Computed values

r²SCAN run on Hf3Ti2Ge3 (space group P63/mcm) finished: real part of the relative permittivity at 633 nm = 12, absorptive part ε2 of the complex permittivity for 633 nm light = 22
r2SCAN+rVV10 run on Tl₂CeBiS₄ (space group P2/m) finished: mh* along b = 48 mₑ